[r²SCAN] Bi2GaSbS6, sheet (remark: doubtful): E_vac − E_VBM = 6.11 eV
[GGA-PBEsol] CuPt-ordered Ga₂PAs, (11-20)-oriented surface, 5.9-Å-thick slab: E_vac − E_VBM = 5.18 eV